Computed values

a free-standing cubic (P$\bar{4}$3m) ZrO$_{2}$(111) slab with 3 cation layers (bare, held to its symmetry) was studied in r2SCAN+rVV10 (remark: the same calculation in HSE06 missed its lab check; keeps its phase only while its symmetry is held; the k-mesh can miss a band edge), where its ionisation energy (from the bulk band edge, face with the higher vacuum level) equals 7.64 eV and its ionisation energy (from the bulk band edge, face with the lower vacuum level) equals 7.59 eV.